r²SCAN + Boltzmann transport gives HfAu3 (#59) (with b the longer of the a and b axes) (remark: this method missed its lab check) an a-axis phonon-limited resistivity at 373 K of 27.7 μΩ cm, a ρ_b(373 K), phonon-limited of 18.3 μΩ cm, an electrical resistivity due to phonon scattering at 373 K, current along c of 43.3 μΩ cm and an average electrical resistivity over crystal directions at 373 K, phonon scattering only of 26.4 μΩ cm. RPBE + Boltzmann transport predicts that monoclinic CoGe (remark: the same calculation in r2SCAN missed its lab check) has a phonon-limited electrical resistivity along the a axis at 373 K, ρ_xx of 74.1 μΩ cm, a phonon-limited resistivity at 373 K, yy component, along b of 9.49 μΩ cm, a phonon-limited resistivity at 373 K, zz component of 55.9 μΩ cm, an off-diagonal xz component of the phonon-limited resistivity tensor at 373 K of 2.57 μΩ cm and an average electrical resistivity over crystal directions at 373 K, phonon scattering only of 21.9 μΩ cm.